We ran DFT (PBE) on Tl₂ZnZrS₄ (C2/m) ((001) plane strained biaxially by +1%) and found that its hole effective mass (harmonic mean over directions) is 0.730 m₀, its energy relative to the unstrained structure is 0.963 meV/atom and its average in-plane stress (tensile positive) is 0.673 GPa.